intermetallic Ba<sub>4</sub>SrZn<sub>5</sub> (P4/mmm, no. 123) by r²SCAN => ρλ product along the least favorable axis 24.7 ×10⁻¹⁶ Ω m²
intermetallic Hf<sub>4</sub>Ti<sub>3</sub> (P6<sub>3</sub>/m, no. 176) by r²SCAN => ρλ product along the least favorable axis 23.5 ×10⁻¹⁶ Ω m²